According to r²SCAN, CsHO in Cmc2₁ has an atomic volume of 19 Å^3/atom.

According to HSEsol, a substitutional Pt impurity at the Pd site (PtPd) (site 2 of 3) in La₂Pd₄Al₃Si in P-4m2 (1 in 16) has a DOS within ~0.4 eV of E_F of 0.504 states/eV per atom.